crystal & symmetry & system & method & result \\
\hline
CuCrSbO6 & P42nm & - & Boltzmann equation in r2SCAN+U & share of the lattice thermal conductivity that is tunnelling between modes at 300 K by the Boltzmann equation in r2SCAN+U 2.92 %; mean width of the phonons, as a share of their frequency, at 300 K by the Boltzmann equation in r2SCAN+U 1.26 % \\
Hg4In5Te & C2/m, No. 12 & - & r2SCAN & shear modulus 8 GPa; Young's modulus 23 GPa \\
GeOTi3 & Cmcm, No. 63 & - & anisotropic Eliashberg theory in r2SCAN & superconducting temperature by anisotropic Eliashberg theory in r2SCAN, with any correction for spin-orbit coupling 1.0 K \\
double perovskite Sr2AlTaO6 & Fm-3m & - & HSEsol & calculated least direct gap 5.25 eV; calculated band gap with spin-orbit coupling 5.15 eV; density 6.91 g/cm³; energy above competing phases -67 meV/atom \\
AlO3Sc & P63cm, No. 185 & wavelength: 193, thickness: 2000, diameter: 50, bias: 3, gap: HSE06, bands: semilocal & AMSET (on r2SCAN's bands) & mobility of electrons in the photodiode 7.6 cm²/(V s); mobility of holes in the photodiode 22.1 cm²/(V s) \\
AgRb3Si4 & Pmmn, No. 59 & - & r2SCAN & density 3.07 g/cm³; energy above competing phases -19 meV/atom; cohesive energy 3.09 eV/atom \\
InO2Sc3 & Pmmn, No. 59 & - & r2SCAN & shear modulus 31 GPa; Young's modulus 82 GPa \\
Ce2Co3Ga5(101) slab & Ibam, No. 72 & - & r2SCAN & work function 3.61 eV \\